With HSE06, we obtain for neutral V_Zn in ordered Mg0.75Zn0.25Ga (P-1, #2) (32-atom cell, μi = μi(pure element)) (remark: doubtful: it includes the strain energy of another functional's geometry) a defect formation enthalpy ΔHf of 0.32 eV.
Calculations on a neutral Sr vacancy in BaSrBiAt (R3m) (28-atom cell, from the pure elements) with r²SCAN+D3(BJ) yield a defect formation enthalpy ΔHf of 3.90 eV.
With LDA, we obtain for neutral Ga_In (next to 4 Sb) in In4GaAs2Sb3 (I-4m2, #119) (30-atom cell, μi = μi(pure element)) (remark: doubtful: it includes the strain energy of another functional's geometry) a defect formation enthalpy ΔHf of 0.01 eV.
With r²SCAN+D3(BJ)-ATM, we obtain for neutral V_Ti in TiTa3Nb2C3 (titanium tantalum niobium carbide) (P3m1, #156) (36-atom cell, μi = μi(pure element)) a defect formation enthalpy ΔHf of 5.47 eV.
Calculations on a neutral vanadium antisite on the Au site in V4AuSiC2 (P-6m2, #187) (32-atom cell, μi = μi(pure element)) with r2SCAN yield a defect formation enthalpy ΔHf of 0.20 eV.
With OFR2, we obtain for neutral Sr_i in intermetallic SrRh4Ga6 (P-6m2, #187) (33-atom cell, μi = μi(pure element)) (remark: doubtful: it includes the strain energy of another functional's geometry) a defect formation enthalpy ΔHf of 4.51 eV.
Calculations on neutral H_i in Pb4SnS4Se (C2/m, #12) (30-atom cell, μi = μi(pure element)) with HSE06 (remark: doubtful: it includes the strain energy of another functional's geometry) yield a defect formation enthalpy ΔHf of 1.44 eV.
With PET-OMat-S (machine-learned potential), we obtain for a neutral Rh vacancy in LaRhPdGa2 (P4/nmm) (30-atom cell, from the pure elements) a defect formation enthalpy ΔHf of 1.61 eV.